evGW0 run on normal spinel magnesium aluminate finished: calculated E_gap = 9.10 eV
HSE06 run on Tl(OH)F2·H2O in No. 8 finished: calculated E_gap = 3.89 eV